Simulation summary

Calculations on Y$_{2}$Sc$_{6}$AlGaN$_{10}$ [#5] with SevenNet-l3i5 (machine-learned potential) (remark: doubtful: the cell and its end members may not have kept one structure) yield a ΔH$_{mix}$ relative to YSc$_{3}$GaN$_{5}$ (Imm2) and YSc$_{3}$AlN$_{5}$ (Imm2) of -4.905 meV per atom.